Crystal, Symmetry, Method, Enthalpy of formation [eV/atom]
NaBa2LaSi2O8, P-3m1, HSE06 hybrid DFT, -3.01
Gd4C2Cl5, Immm, r2SCAN+rVV10, -1.92
ordered Rb0.5Na0.5VO3, C2/c, r2SCAN+rVV10, -2.55
TiCu3, Pmmn, r2SCAN meta-GGA, -0.10
BaCuVS4, P4/nbm, DFT (PBE), -1.16
Pb2HfO4, P2_1/c, DFT (PBE), -2.06
Fr5Co2O7, Fmm2, r2SCAN+U, -1.24
SrPdSnF, P4/nmm, r2SCAN meta-GGA, -1.96
Cu3Mg2O6, P1, r2SCAN meta-GGA, -1.46
Li5BO4, Cmcm, r2SCAN+rVV10, -2.27
Mg2ZnP2, P-3m1, r2SCAN meta-GGA, -0.64
KSrNbTcO6, F-43m, r2SCAN+rVV10, -2.66
Cu3PSeS3, Pmn21, r2SCAN+rVV10, -0.32
Nb2Os3Si, P6_3/mmc, r2SCAN meta-GGA, -0.25
K2Fe2O(BO3)2, P321, r2SCAN meta-GGA, -2.15
Cd2SiS4, P-42m, r2SCAN meta-GGA, -0.77